Simulation summary

[r2SCAN+U, an upper bound] MnF2 (Pca2_1, orthorhombic): E_nonpolar − E_polar = -4.2 meV atom⁻¹, polarisation switching energy barrier Eb = 3.1 meV atom⁻¹
[r2SCAN, an upper bound] MoSb2O6 (Aea2, orthorhombic): E_nonpolar − E_polar = 46.0 meV atom⁻¹, polarisation switching energy barrier Eb = 46.0 meV atom⁻¹
[r2SCAN+U, an upper bound] LiMnF3 (Pc): E_nonpolar − E_polar = 31.9 meV atom⁻¹, polarisation switching energy barrier Eb = 83.4 meV atom⁻¹
[r2SCAN+U, an upper bound] WMoO6 (P1, triclinic): E_nonpolar − E_polar = 64.9 meV atom⁻¹, polarisation switching energy barrier Eb = 64.9 meV atom⁻¹
[r2SCAN+U, an upper bound] CaPbFeNbO6 (R3): E_nonpolar − E_polar = 0.2 meV atom⁻¹, polarisation switching energy barrier Eb = 1.3 meV atom⁻¹
[PBEsol, an upper bound] Rb4La2BiSbF16 (P1, triclinic): E_nonpolar − E_polar = 3.0 meV atom⁻¹, polarisation switching energy barrier Eb = 11.6 meV atom⁻¹
[r2SCAN+rVV10, an upper bound] RbLi2I2Br (Pnma, orthorhombic): E_nonpolar − E_polar = 0.0 meV atom⁻¹, polarisation switching energy barrier Eb = 0.0 meV atom⁻¹
[r2SCAN+D4, an upper bound] Bi2Ge4Se7 (Cm, monoclinic): E_nonpolar − E_polar = 9.2 meV atom⁻¹, polarisation switching energy barrier Eb = 16.5 meV atom⁻¹
[r2SCAN, an upper bound] CdZnO2 (Pmn21): E_nonpolar − E_polar = 22.2 meV atom⁻¹, polarisation switching energy barrier Eb = 22.2 meV atom⁻¹
[r2SCAN+U, an upper bound] perovskite CaMnO3 (Pnma, orthorhombic): E_nonpolar − E_polar = 0.0 meV atom⁻¹, polarisation switching energy barrier Eb = 0.0 meV atom⁻¹